Calculations on gaseous GaH3 with rev-vdW-DF2//r²SCAN+rVV10 (remark: only r2SCAN+rVV10 has a lab check's verdict) yield a dimerisation energy per dimer formed, with bound dimers negative of -1.16 eV.

With r²SCAN+rVV10, we obtain for gaseous InF(NMe2)2 a dimerisation energy per dimer formed, with bound dimers negative of -2.37 eV.